DFT results

reaction SiCl4* → SiCl3* + Cl* on Si-terminated PtSi(011) (axes b < a < c) precovered with 3.8 CH2CHCH2 per nm², cell cross-section 1.58 nm^2 by r2SCAN+rVV10//rev-vdW-DF2 (remark: the same calculation in rev-vdW-DF2 missed its lab check on clean surfaces' barriers; the barrier may be too high, as the path starts above the reactants' lowest state; the barrier may be too low, as DFT didn't follow the whole path) -> barrier height from the adsorbed reactant to the transition state 1.56 eV, transition-state energy relative to the gas-phase reactant 1.03 eV
tetragonal zirconium silicate (ZrSiO4) (I41/amd), H_i–V_O pair, charge -2, C1 symmetry, local vibrational mode: the only one, mainly a stretch of Zr-H by r2SCAN -> KE(defect H)/KE(mode) 0.99, vibration angle of the defect's H atom with respect to the c-axis 76 °
tetragonal GaAlSb2 (P-4m2), Ba_Al, alloy with ordered site occupancies by HSE06 (remark: spin-orbit coupling matters here, and is left out; a charge may not be stable; not checked against measurements) -> transition level ε(1+/0) measured from the VBM 0.35 eV, transition level ε(1+/0) measured down from the CBM 0.74 eV, transition level ε(0/1−) measured from the VBM 0.38 eV, transition level ε(0/1−) measured down from the CBM 0.71 eV
amorphous In-Ga oxide (In:Ga = 3:1), O atom (bonded to 4 In; 3.46 Å from the defect) at an O vacancy holding one H (charge -1; as H on metal; the missing O was bonded to 4 In; nearest metals In at 1.7 Å, In at 2.3 Å, In at 2.4 Å, In at 2.7 Å and In at 3.2 Å) by LAK on r2SCAN geometries (remark: such values missed their lab check; a learned potential made the glass; it may ionize in a larger cell; metals trap two of the electrons, and in HSE06 such forms are almost never as stable as charge +1; the sign means little, as η is near 1) -> electric quadrupole coupling constant C_Q of the O-17 nucleus 2.05 MHz
initially bare α-Al2O3(0001), after adsorbing 7.3 HF per nm², 1.37 nm² cell by HSE06//r2SCAN+rVV10 (remark: a rebuilt layer, which a real surface needn't reach) -> change in vacuum level on surface modification, aligned to the potential in the slab interior 0.93 eV
SiOₓ glass (x = 1.75, simulated as Si40O70), one HF molecule, at one cell's bottleneck, in a ring of 8 Si and 7 O atoms, centred 2.48 Å from the nearest atom of the undisturbed glass, closest contact H to O 1.66 Å by r2SCAN+rVV10 (remark: not checked against measurements; the glass is a bond-switching model) -> permeation activation energy E_P (maximum along the most favorable pathway through the glass, measured from the free gas) -0.20 eV, energy barrier for diffusion along the easiest path through the glass (highest point minus lowest-energy site) 0.35 eV, zero-point contribution to the permeation barrier 0.08 eV
Pca2_1 Hf0.5Zr0.5O2 (001) slab in vacuum (6 cation layers), polar axis ∥ c, Hf–Zr alternating planes, 1×2 cell, 2(OH⁻ on +P face + H⁺ on −P face), 1 Be on Hf and 1 V_O per 53 Å² cell, dopants at the −P surface, in its outermost cation layer by r2SCAN on r2SCAN+rVV10 geometries (remark: not checked against measurements; includes a lasting rearrangement of the host; sensitive to the arrangement of H) -> doping-induced change in the vacuum level difference (positive polar surface minus negative polar surface) -0.30 eV
Al–As bond cleavage in Al(OH)2(H2O)-AsH2 (a cluster model of AlAs) by H3PO4 in aqueous solution, pathway with the entering group first bound to the metal, at 1 M etchant with 3 more explicit waters by r2SCAN-D4/SMD//B3LYP-D4 (remark: this method missed its lab check; in ωB97M-V/SMD it lies below a neighboring minimum, so is no barrier from that side; includes the metal's uptake of water; the metal may hold too few waters) -> free energy of the Al–As bond-breaking transition state TS4 relative to the isolated reactants at 25 °C -80.0 kJ/mol
inward diffusion of F at the N-terminated ε-TaN(10-11) surface, 1.2 F atoms/nm², from its most stable site on the surface to that up to 2.15 Å deep by rev-vdW-DF2 + harmonic transition-state theory (remark: not checked against measurements; rough, as the saddle is mainly a motion of other atoms; the saddle leads to a state with a displaced host atom) -> log₁₀(k/s⁻¹) at 200 °C -40.1, log₁₀(k/s⁻¹) at 300 °C -31.0, log₁₀(k/s⁻¹) at 400 °C -24.6
SiH(CH3)3(a) → SiH(CH3)2(a) + CH3(a) on chlorine-precovered molybdenum (110) at 8.0 Cl nm⁻², cell cross-section 1.12 nm^2 by rev-vdW-DF2 (remark: this method missed its lab check on clean surfaces' barriers; the barrier may be too high, as the path starts above the reactants' lowest state; the layer rearranges into a higher form than its reference, and a lower one may exist) -> barrier height from the adsorbed reactant to the transition state 2.35 eV, transition-state energy relative to the gas-phase reactant 1.99 eV, transition-state destabilization relative to the clean surface, both energies referenced to the gas (positive = less stable) 1.74 eV
baddeleyite-type hafnium oxide, Nb_Hf–La_Hf pair, charge -1, spin 1/2, about C1 symmetry, nucleus: Hf with 7 O at 2.04 to 2.25 Å, 3.51 Å from the atom with the most spin by HSE06 -> local spin population from Voronoi analysis 0.001 electrons, integrated d spin density inside the atomic PAW sphere 0.001 electrons
polar o-ZrO2 co-doped on the cation sublattice with Zn (3.12%) and Mo (3.12%), σ = 0, Zr30ZnMoO64 SQS (one configuration), homogeneous P reversal through P4_2/nmc by LDA (remark: the same calculation in r2SCAN+rVV10 missed its lab check; real films switch at far lower fields) -> intrinsic coercive field from the maximum slope of the switching path, forward 8.1 MV/cm, intrinsic switching field from the maximum slope of the energy path, backward 8.1 MV/cm